Cl$_{2}$Ge$_{3}$La$_{3}$ [C2/m, #12] | HSE06+SOC | 300 K undoped thermopower along the axis of second-highest σ: 9 μV/K | 600 K undoped thermopower along the axis of second-highest σ: 6 μV/K | 900 K undoped thermopower along the axis of second-highest σ: -7 μV/K
Ag$_{2}$CdS$_{4}$Sn [Pm, #6] | HSE06+SOC | Seebeck coefficient S of the undoped material at room temperature along the principal axis of lowest conductivity: -650 μV/K | Seebeck coefficient S of the undoped material at 600 K along the principal axis of lowest conductivity: -325 μV/K | Seebeck coefficient S of the undoped material at 900 K along the principal axis of lowest conductivity: -210 μV/K
Sn2Sb2Te5 [P-3m1] | HSE06+SOC | S (undoped, 300 K): 89 μV/K
BiSb$_{3}$Te$_{6}$ [R3m, #160] | HSE06+SOC | S (undoped, 900 K): 52 μV/K
Ca$_{2}$Ga$_{2}$S$_{3}$Se$_{2}$ [P$\bar{3}$m1, #164] | r2SCAN+SOC | thermoelectric power of the undoped crystal parallel to the a axis at 600 K: -849 μV/K | Seebeck tensor component S$_{cc}$ at 600 K without doping: -1096 μV/K
ε-InSe [P$\bar{6}$m2, #187] | r2SCAN+SOC (remark: The undoped crystal's own electrons and holes change the coefficient by 10 μV/K or more up to 10¹⁸ per cm³ at 900 K, and the second set's often at heavier doping and lower temperature too. Those values hang on the gap, and on giving electrons and holes the same relaxation time. r2SCAN usually makes a gap too narrow. HSE06 gives these bands a gap of 1.13 eV) | Seebeck tensor component S$_{cc}$ at 900 K without doping: -8 μV/K
Cu$_{2}$S$_{3}$Ti [C2/m, #12] | r2SCAN+SOC (remark: The undoped crystal's own electrons and holes change the coefficient by 10 μV/K or more up to 10¹⁹ per cm³ at 600 K and up to 10²⁰ at 900 K, and the second set's often at heavier doping and lower temperature too. Those values hang on the gap, and on giving electrons and holes the same relaxation time. r2SCAN usually makes a gap too narrow) | Seebeck coefficient along the maximum-conductivity direction at zero doping and T = 300 K: -43 μV/K | Seebeck coefficient along the maximum-conductivity direction at zero doping and T = 900 K: -24 μV/K | 600 K undoped thermopower along the axis of second-highest σ: 15 μV/K | 900 K undoped thermopower along the axis of second-highest σ: -4 μV/K
2H-MoS$_{2}$ [P6$_{3}$/mmc, #194] | HSE06+SOC | S (undoped, 900 K): -49 μV/K
RhScSi$_{2}$ [Pnma, #62] | r2SCAN+SOC (remark: The undoped crystal's own electrons and holes change the coefficient by 10 μV/K or more up to 10²¹ per cm³ at 300 K, up to 10²¹ at 600 K and up to 10²¹ at 900 K, and the second set's often at heavier doping and lower temperature too. Those values hang on the overlap, and on giving electrons and holes the same relaxation time. HSE06 gives these bands no gap) | Seebeck tensor component S$_{cc}$ at room temperature without doping: 2 μV/K | Seebeck tensor component S$_{cc}$ at 900 K without doping: -4 μV/K
MoSSe [P$\bar{3}$m1, #164] | HSE06+SOC | thermoelectric power of the undoped crystal parallel to the a axis at 600 K: -102 μV/K
Ag$_{3}$Al$_{2}$InSe$_{6}$ [I$\bar{4}$, #82] | HSE06+SOC | S (undoped, 900 K): -822 μV/K
MoSe$_{4}$W [P$\bar{6}$m2, #187] | HSE06+SOC | S (undoped, 600 K): -101 μV/K
AgBaTe$_{3}$Y [Cmcm, #63] | HSE06+SOC | thermoelectric power of the undoped crystal parallel to the b axis at 600 K: 11 μV/K
Bi$_{2}$SSe$_{2}$ [R3m, #160] | r2SCAN+SOC (remark: The undoped crystal's own electrons and holes change the coefficient by 10 μV/K or more up to 10¹⁸ per cm³ at 300 K, up to 10¹⁹ at 600 K and up to 10²⁰ at 900 K, and the second set's often at heavier doping and lower temperature too. Those values, of which some even have their sign reversed, hang on the gap, and on giving electrons and holes the same relaxation time. r2SCAN usually makes a gap too narrow. HSE06 gives these bands a gap of 0.38 eV) | S (undoped, 900 K): -58 μV/K
BaFGeIn [P4/nmm, #129] | HSE06+SOC | thermoelectric power of the undoped crystal parallel to the a axis at room temperature: -3 μV/K
CaIrIn4 [Pmma] | HSE06+SOC | Seebeck tensor component S$_{cc}$ at room temperature without doping: 0 μV/K | Seebeck tensor component S$_{cc}$ at 600 K without doping: -1 μV/K | Seebeck tensor component S$_{cc}$ at 900 K without doping: -2 μV/K